Computed values

According to DFT (r2SCAN), a Zn atom (bonded to 4 O; 2.74 Å from the defect) at an O vacancy holding two H (charge 0; as two H on metals; the missing O was bonded to 1 In, 1 Ga and 1 Zn; nearest metals Ga at 1.7 Å, Zn at 1.8 Å, In at 2.7 Å, Zn at 2.8 Å and In at 3.5 Å) in low-density a-InGaZnO₄ (ρ = 5.24 g/cm³) (remark: not checked against measurements; a learned potential made the glass; with the core hole its sign may differ) has an initial-state contribution to the Zn 1s binding energy shift from the average over Zn atoms in the defect-free film of 0.14 eV and a Zn 1s binding energy shift in the initial-state approximation, relative to the same atom without the defect of -0.26 eV.